DFT results

## gas-phase dissociation Mo(PhEt)(CO) → Mo(CO) + PhEt, PhEt: ethylbenzene
B2GP-PLYP-D3(BJ)//ωB97X-D3(BJ) results
remark: not checked against measurements
D_0: 3.39 eV